Ta substituting for Cu at the (211) twin boundary in θ-CuAl2, substituting for Cu 0.9 Å from the boundary plane, one solute atom per 0.74 nm² by r2SCAN meta-GGA (remark: not checked against measurements; a lower, rearranged form isn't counted) -> segregation energy from substitutional solution in the CuAl2 bulk (negative when the solute is bound) -0.79 eV